Simulation summary

Within r²SCAN+rVV10, H$_{3}$PO$_{4}$ (P2$_{1}$/c, no. 14) is found to have a m*$_{h}$ (∥ [101]) of 2.4 m₀, a m$_{h}$* along b of 6.8 m₀ and a m* of holes at 23° from the a-axis of 9.3 m₀.
Within r²SCAN+rVV10, BaAg2SnSe4 (I222) is found to have a m$_{h}$* along b of 0.28 m₀, a hole eff. mass (a direction) of 0.34 m₀ and a hole eff. mass (c direction) of 0.69 m₀.
Fr$_{2}$VTeSe$_{2}$ (C2/m, no. 12) was studied in r²SCAN+rVV10, where its m$_{h}$* along b equals 3.6 m₀ and its hole eff. mass (2° from c) equals 16 m₀.
open-framework Si (Si24) was studied in r²SCAN, where its hole eff. mass (a direction) equals 0.16 m₀, its m$_{h}$* along b equals 0.51 m₀ and its hole eff. mass (c direction) equals 0.61 m₀. In experiments on Si (Fd-3m), the hole mass is 0.5 m_e (density-of-states). In experiments on Si (phase not stated), the hole mass is 0.16 m_e (lowest hole mass).
Within r²SCAN, calcium yttrium tantalum nitride (Ca$_{2}$YTaN$_{4}$) (P2/m, no. 10) is found to have a m$_{h}$* along b of 0.32 m₀, a hole effective mass at 4° from the a* axis of 0.58 m₀ and a hole eff. mass (4° from c) of 0.93 m₀.
C$_{3}$H$_{8}$MgN$_{2}$O$_{6}$ (P2$_{1}$2$_{1}$2$_{1}$, no. 19) was studied in r²SCAN+rVV10, where its hole eff. mass (c direction) equals 6.0 m₀, its hole eff. mass (a direction) equals 16 m₀ and its m$_{h}$* along b equals 18 m₀.
CsNpGeI$_{6}$ (C2, no. 5) was studied in r²SCAN+rVV10, where its hole effective mass at 8° from the a* axis equals 33 m₀.
Within r²SCAN+rVV10, Rb$_{4}$H$_{2}$BrCl (P2/m, no. 10) is found to have a m$_{h}$* along b of 7.2 m₀ and a m* of holes at 6° from the a-axis of 16 m₀.